DFT results

Crystal & Symmetry & System & Theory & Directional harmonic mean hole mass ⟨1/mh*⟩⁻¹ [m₀] \\
\hline
NbLa3O7 & Pnma & (100) plane strained biaxially by -2.4% & optPBE-vdW & 2.199 \\